Computed values

Task: estimate the r2SCAN+rVV10 result for the ligand transfer O* + NbF5 → O-NbF4* + F*, which hands F to a top Cu atom (originally bonded to 1 O) on bare Cu2O(111) (1.24 nm² cell).
Answer: length of the newly formed F-Cu bond in the product 1.81 Å and length of the newly formed Nb-O bond in the product 1.79 Å